First-principles data

orthorhombic ClCs$_{2}$ORb (Cmcm, #63), N at the O position (NO), 1 in every 6 substituted by r²SCAN+D4 => theoretical maximum bandgap in the neighbourhood of the Fermi energy 0.809 eV, theoretical energy separation between the highest filled and lowest empty states 0.809 eV
W$_{2}$N$_{3}$ (ditungsten trinitride), C at the N position (CN) (3-fold site) in a sheet, 1 in every 21 substituted by GGA-PBEsol => average DOS within approximately ±0.4 eV of the Fermi level 0.397 states/eV per atom
tetragonal Cu$_{3}$Pd (I4/mmm, #139), (100) slab, slab thickness = 7.4 Å by BLYP => work function 4.34 eV
Au12Ag3Zn (P4/mmm), neutral Au vacancy (site 1 of 5), 32-atom cell, from the pure elements by GGA-PBEsol => E$_{form}$ 0.86 eV
tetragonal Al$_{5}$Ni$_{2}$Pt$_{2}$Rh (P4/mmm, #123) by PET-OMat-S (machine-learned potential) => lowest zone-center optical phonon frequency (negative if imaginary) 46.07 cm^-1
tetragonal AtFRa (P4/nmm, #129) by HSE06 => lattice parameter along the a axis 4.820 Å, c 8.627 Å, crystallographic density D$_{x}$ 7.540 g cm⁻³, mean distance to the closest neighbouring atom 3.108 Å, shortest nearest-neighbor distance 2.781 Å
rhombohedral CsF$_{6}$Pd (R$\bar{3}$m, #166), Cu at the Pd position (CuPd), 1 in every 8 substituted by r²SCAN => lattice parameter along the a axis 7.926 Å, c 7.885 Å, mean dopant–neighbour distance over the 6 closest atoms 1.761 Å, relative change in volume per atom -0.176 %
hexagonal ordered Hf$_{0.25}$Zr$_{0.5}$Ti$_{0.25}$N (P$\bar{6}$m2, #187), (11$\bar{2}$0) slab, slab thickness = 4.6 Å by r²SCAN+SOC => work function 3.69 eV
orthorhombic Ag$_{5}$CuNi$_{8}$ (Amm2, #38) by MACE-MPA-0 (machine-learned potential) => transverse elastic wave velocity in the polycrystal 2.369 km s⁻¹, Debye temperature from elastic constants 331.4 K
KNaRu2O6 (C2/c), (001) surface, 13.7 Å film by r²SCAN (remark: not the ground state; doubtful) => surface energy γ 0.41 J m⁻²
orthorhombic SrAl$_{2}$S$_{4}$ (strontium thioaluminate) (Cccm, #66), Sn at the Al position (SnAl), 1 in every 12 substituted by r²SCAN+D3(BJ) => net spin magnetization integrated over the cell 1 μ_B, largest atomic spin magnetic moment 0.197 μ_B
triclinic ordered NaInAs$_{0.25}$P$_{0.75}$ (P1, #1) by r²SCAN+D3(BJ) (remark: doubtful: it includes the strain energy of another functional's geometry) => formation energy -0.46 eV atom⁻¹
monoclinic Ag$_{3}$Al$_{5}$ (P2/m, #10), neutral antisite Ag on the Al sublattice (AgAl) (next to 4 Ag and 8 Al), 32-atom cell, Ag-rich growth conditions by PET-MAD-S 1.6 (machine-learned potential) => E$_{form}$ -0.01 eV
HfZrAg2, (110) film, about 7 Å thick, with Nb for the outermost Zr by GGA-PBEsol => mean distance to the closest neighbouring atom 2.807 Å, height difference Δz between the highest and lowest atoms 4.947 Å, nearest-neighbour distance from a substitution site to the rest of the slab 2.747 Å
monoclinic Ca$_{5}$NbO$_{6}$ (C2/m, #12) by SevenNet-0 (machine-learned potential) => formation energy -2.60 eV atom⁻¹
Ba2F2BrI (P4mm), neutral Ba vacancy (site 1 of 2), 24-atom cell by HSE06 => average nearest-neighbor outward relaxation at the defect site 0.239 Å, max. displacement of host atoms 2.369 Å